1. Q³ α-cristobalite SiO2(101) surface (4.9 SiOH nm⁻²), those unreacted O-H bonds that were held in place (5 per cell) around the step O-H* + Si(nPr)Cl3 → O-SiCl3* + C3H8, 1.6 nm² surface cell: finite-field PBEsol (remark: not checked against measurements; each bond is taken as a local mode) summed infrared intensity of their stretches (before the step, field normal to the surface) 35 km/mol